Calculated properties

Within r²SCAN, Ca8Cu3In4N5 (Immm) is found to have a N 2p orbital occupancy per atom of 4.8 and a band center ε_2p − E_F of occupied N states of -2.94 eV.
Sr2SnSeS3 (Ama2) was studied in r²SCAN+rVV10, where its enthalpy of formation equals -1.6 eV per atom.
La3Au4In4 (Immm) was studied in r²SCAN, where its enthalpy of formation equals -0.8 eV per atom.
Within r²SCAN, Ta4Mn2Si5 (Ibam) is found to have an average Bader charge of Ta of 0.92 e, an average Bader charge of Mn of 0.31 e and an average Bader charge of Si of -0.85 e.